Compound, Symmetry, Functional, Volume [Å^3/atom]
Ba4ClI4Sb, "Immm, no. 71", r²SCAN, 46.4